Compound  Space group  System  experimental value  Functional  Remark  Calculated E_g [eV]
W3Pd2  I4/mmm  on the lattice of Nb3Pd2  -  HSE06  -  0.00
V3S2Se4  P3m1, No. 156  on the lattice of Mo3S2Se4  -  HSE06+D3(BJ)  -  0.00
TiTa3  Fm-3m, No. 225  -  -  HSE06  -  0.00
Ba2Pd3Bi3  Immm, No. 71  -  -  HSE12s  -  0.00
ZrNi2Si2  I4/mmm  +2% biaxial strain in the (100) plane, other dimensions held  -  HSE12  -  0.00
Al7AsSb6  I-4m2  -  -  CAM-B3LYP  doubtful: the k-mesh, or the interpolation on it, may be too coarse  5.96
PbPtO4  I4_1md, No. 109  -  -  LDA  -  0.25
MgHg7O8  Cm, No. 8  -  -  LAK  -  0.44
Mg2YbWO6  R3, No. 146  -  -  HSE06  4f levels left out  4.94
ZrSe3  P21/m  +1.6% uniaxial strain along [001]  unstrained ZrSe3 (ZrSe3 type, P21/m): optical gap 1.2 eV (optical absorption)  HSE06+D3  -  1.16
C28H10F8Se4  P2_1/c, No. 14  on the lattice of C28H10F8S4  -  rVV10  -  1.27
ScGa5B2N8  P3m1, No. 156  on the lattice of ScAl5B2N8  -  r2SCANh  -  3.24
C6H3I3  P2_12_12_1, No. 19  -  -  HSE06+D3  -  4.13
Au2GaAsSe4  I-4, No. 82  -  -  PBE0-1/3  -  1.98
VW2Si6  Immm, No. 71  at 4 GPa  -  LDA  -  0.00
Ta2Mo2S7Te  P3m1  +1% uniaxial strain along [1-100], other dimensions held  -  r2SCAN+D3(BJ)  -  0.00